| Formula | Space group | Case | Functional | Remark | Result |
|---|---|---|---|---|---|
| adsorbed Si2Cl6 on bare amorphous InGaZnO4 | - | molecular adsorption, coverage 0.86 nm⁻² | r²SCAN+rVV10 | one small patch, and a learned potential made the glass; at best metastable, as a reacted form is lower in r2SCAN+rVV10 | Bader net charge on the adsorbed molecule or its fragments 0.15 e; E_vac(after adsorption) − E_vac(before adsorption) 0.10 eV |
| gaseous SiH3F | - | partial pressure 10 Pa in 100 Pa of N2 | unimolecular rate theory on ωB97M-V//PBE0-D3(BJ) | this method missed its lab check on main-group rates | log10 of the total first-order rate constant for one-step unimolecular decomposition, in s⁻¹, at 100 °C -25.8; log10 of the total first-order rate constant for one-step unimolecular decomposition, in s⁻¹, at 200 °C -17.7; log10 of the total first-order rate constant for one-step unimolecular decomposition, in s⁻¹, at 300 °C -12.5; log10 of the total first-order rate constant for one-step unimolecular decomposition, in s⁻¹, at 400 °C -8.8; temperature for a total one-step unimolecular decomposition rate of 0.01 s⁻¹ 745 °C |
| the reaction RuI* → Ru* + I* on Ru(0001) | - | - | rev-vdW-DF2 | this method missed its lab check; a pose with a barely broken bond is lower; an earlier saddle may be higher | barrier height from the adsorbed reactant to the transition state 0.00 eV |
| fcc Rh(310) with a flat, clean surface | - | primitive surface cell | r2SCAN | not checked against measurements | proportion of electrons scattered into another band on reflection 0.44 |
| near-interface Si dangling bond backed by three N, Si3N4 on the polar faces of GaN | - | 5.1 Å into the amorphous Si3N4 from interface 2, the N face, (000-1), of GaN against Si3N4, total charge 0, reaction: Si• + NH3 → Si-NH2 + H | HSE06 | one path at one site in one model; the bonds that change differ from those named; the released atom ends up bonded, not free; a carrier stays in the bands, so the reacting atoms have another charge; not checked against measurements | forward activation energy 0.77 eV; reverse activation energy 0.75 eV; reaction energy (negative = exothermic) 0.02 eV |
| TaNBr* + HBr* formation from Ta(HBr)NBr* on the (10-11) plane of ε-TaN with a terminating N layer | - | - | r²SCAN+rVV10//rev-vdW-DF2 | the same calculation in rev-vdW-DF2 missed its lab check | barrier height from the adsorbed reactant to the transition state 0.27 eV |
| monoclinic hafnia | - | substitutional rhodium impurity at the hafnium site (Rh(Hf)), total magnetization (μB): 1 for q = -2, 0 for q = -3, metastable minimum for q = -2 | HSE06 | such values missed their lab check | Franck–Condon shift dFC in charge state -2, from the geometry of charge state -3 0.96 eV; electron–phonon coupling strength (Huang–Rhys factor) in charge state -2, from the geometry of charge state -3 28; effective harmonic phonon energy of the q = -2 potential energy curve in the -2/-3 configuration coordinate diagram 27 meV; Franck–Condon shift dFC in charge state -3, from the geometry of charge state -2 0.92 eV; electron–phonon coupling strength (Huang–Rhys factor) in charge state -3, from the geometry of charge state -2 27; effective harmonic phonon energy of the q = -3 potential energy curve in the -2/-3 configuration coordinate diagram 27 meV |
| amorphous oxide of In and Zn in the atomic ratio 2:1 | - | O atom (bonded to 3 In; 3.47 Å from the defect) at interstitial H (charge -1; as H on metal; nearest metals In at 1.9 Å, In at 1.9 Å, In at 3.0 Å, In at 3.1 Å and In at 3.4 Å) | r2SCAN | such values missed their lab check; a learned potential made the glass; the structure isn't a minimum in HSE06; usually not the lowest form at this charge | C_Q (e²qQ/h) of ¹⁷O 5.41 MHz; asymmetry parameter η of the electric field gradient tensor 0.31 |
| transition state of the gas-phase reaction HN(CH3)2 + Si(CH3)(OSiH3)3 → CH4 + Si(OSiH3)3(N(CH3)2) | - | singlet path; second reactant: a molecular model of a methyl; surface modeled: a low-k organosilicate | ωB97X-D3(BJ) | - | bond-breaking H···N distance 1.16 Å; Mayer bond order of the breaking H–N bond 0.54; bond-breaking Si···C distance 2.54 Å; Mayer bond order of the breaking Si–C bond 0.51; interatomic distance R(H-C) of the incipient bond 1.58 Å; Mayer bond order (MBO) of the H–C bond being formed 0.41 |
| CN adspecies on the Al termination of Al3Ta(110) | - | - | rev-vdW-DF2 | - | nearest-neighbour C_ads–Ta_surf distance 2.03 Å; nearest-neighbour C_ads–Al_surf distance 2.14 Å; nearest-neighbour N_ads–Al_surf distance 2.04 Å; intra-adsorbate C–N bond length 1.27 Å |
| clean molybdenum (110) surface | - | reaction [CH3O3S]* + Mo(CO)6 → [CH3O3S]Mo(CO)5* + CO at a full inhibitor layer of methanesulfonic acid (bound by MeSO3H → CH3SO3* + ½ H2; 5.9 per nm²), surface cell area 1.54 nm², p = 10 Pa | transition-state theory on rev-vdW-DF2//r²SCAN+rVV10 | not checked against measurements; with estimated vibrations | log10(net TOF / s⁻¹) at 150 °C, without competing reactions -15.3; log10(net TOF / s⁻¹) at 250 °C, without competing reactions -13.1; log10(net TOF / s⁻¹) at 350 °C, without competing reactions -11.5 |
| orthorhombic tungsten monoboride | - | at the r2SCAN equilibrium geometry, lattice constants ordered c < a < b | LAK + Boltzmann transport with a constant mean free path | the same calculation in r2SCAN missed its lab check | normal Hall coefficient at 295 K (low field along a, negative for n-type conduction) -0.464 ×10⁻¹⁰ m³/C; initial slope dρ_H/dB of the ordinary Hall resistivity for B ∥ b at 295 K (negative if electron-like) -0.515 ×10⁻¹⁰ m³/C; ordinary weak-field Hall coefficient at 295 K with the field along the c axis (negative for electron-like carriers) -1.14 ×10⁻¹⁰ m³/C; direction-averaged initial slope dρ_H/dB of the ordinary Hall resistivity at 295 K (negative if electron-like) -0.706 ×10⁻¹⁰ m³/C |
| tetragonal niobium phosphide | I41md | isolated [110] nanowire with a diameter of 1.25 nm, made, modeled as a periodic Nb18P18 cell of 36 atoms | r2SCAN | - | proportion of bulk bonds up to 3.06 Å long missing from the unrelaxed as-cut structure 18 %; proportion of under-coordinated atoms in the unrelaxed, as-cut geometry 56 % |
| CCHCH2CHCCHCH2CO(a) → CCHCH2CHCCCH2CO(a) + H(a) on the Ir(111) facet | - | - | harmonic transition-state theory on rev-vdW-DF2 | this method missed its lab check on barriers | log10 of the forward rate constant in s⁻¹ at 200 °C 8.1; log10 of the forward rate constant in s⁻¹ at 300 °C 9.1; log10 of the forward rate constant in s⁻¹ at 400 °C 9.8; log10 of the reverse rate coefficient in s⁻¹ per surface site at 300 °C, for unit coverages of the reacting species 6.7 |
| van der Waals stack of 5 MoS2 sheets in the order AbA, BcB, AbA, BaB, AbA | - | atomic planes listed from the bottom, A/B/C for anions and a/b/c for cations | rev-vdW-DF2 with spin-orbit coupling | not checked against measurements | VBM at Γ relative to the vacuum level above -5.509 eV; VBM weight on layer 1 from the bottom 10 %; VBM weight on layer 2 from the bottom 42 %; VBM weight on layer 3 from the bottom 34 %; VBM weight on layer 4 from the bottom 13 %; VBM weight on layer 5 from the bottom 2 % |
| dissociation of adsorbed CHCHCH into adsorbed CHCHC and H on the Hf/N-terminated HfN(100) surface | - | - | r²SCAN+rVV10//rev-vdW-DF2 | not checked against measurements; the program warned about an electronic state | reaction energy for separately adsorbed reactants and products 0.67 eV |